Simulation summary

According to r2SCAN+SOC, holes in GaAlSe3 (Cc) has a Seebeck coefficient at 900 K (doping 1e+18 per cm³) of 738 μV/K, a Seebeck coefficient at 900 K (doping 1e+19 per cm³) of 539 μV/K, a Seebeck coefficient at 900 K (doping 1e+20 per cm³) of 342 μV/K and a Seebeck coefficient at 900 K (doping 1e+21 per cm³) of 149 μV/K.

At the r2SCAN+SOC level, electron carriers in Tl2CdGeTe4 (I-42m) (remark: The undoped crystal's own electrons and holes change the coefficient by 10 μV/K or more up to 10¹⁸ per cm³ at 600 K and up to 10¹⁹ at 900 K, and the second set's often at heavier doping and lower temperature too. Those values hang on the gap, and on giving electrons and holes the same relaxation time. r2SCAN usually makes a gap too narrow. HSE06 gives these bands a gap of 0.59 eV) shows a Seebeck coefficient at 900 K (doping 1e+18 per cm³) of -140 μV/K, a Seebeck coefficient at 900 K (doping 1e+19 per cm³) of -270 μV/K, a Seebeck coefficient at 900 K (doping 1e+20 per cm³) of -250 μV/K and a Seebeck coefficient at 900 K (doping 1e+21 per cm³) of -90 μV/K.